{"compound": "cassiterite (O2Sn)", "system": "Zn substitutional on Sn paired with a Ta substitutional on Sn, charge +1, spin 1, about C1 symmetry, nucleus: Sn with 6 O at 2.02 to 2.21 Å, 3.69 Å from the atom with the most spin", "method": "DD-PBE0 on HSE06 geometries", "remark": "the isotropic part lacks core polarization", "¹¹⁹Sn isotropic hyperfine parameter [MHz]": 60.2, "anisotropic ¹¹⁹Sn hyperfine coupling constant b (A∥ = a + 2b) [MHz]": 3.06}